r²SCAN on HSE06 geometries gives the C_N–H_i center in AlN (charge -1, spin 1/2, about Cs symmetry, nucleus: Al with 3 N at 1.90 to 1.91 Å and 1 C at 1.91 Å, 2.31 Å from the atom with the most spin, mean of 2 alike) (remark: this charge is never the stable one) an e²qQ/h of ²⁷Al of -7.93 MHz and a Voronoi spin population of the atom of 0.009 electrons. DD-PBE0 on HSE06 geometries predicts that the F_O–v_Al center in α-Al2O3 (charge 0, spin 1, about C1 symmetry, nucleus: Al with 6 O at 1.82 to 1.98 Å, 1.93 Å from the atom with the most spin) has an e²qQ/h of ²⁷Al of 3.20 MHz and a Voronoi spin population of the atom of -0.007 electrons.